First-principles data

wurtzite AlN (space group P63mc), Ga on Al's site next to Ti on Al's site, charge 0, spin 1/2, about C1 symmetry, nucleus: Al with 4 N at 1.86 to 1.90 Å, 3.17 Å from the atom with the most spin / PBEsol on HSE06 geometries (remark: the isotropic part lacks core polarization) / ²⁷Al Fermi contact coupling A_iso 18.8 MHz / ²⁷Al anisotropic hyperfine constant b (A∥ = a + 2b) 1.23 MHz